[DFT-r2SCAN] HfFe3Ge2 (P63/mmc): states at the Fermi level = 0.56 per eV per atom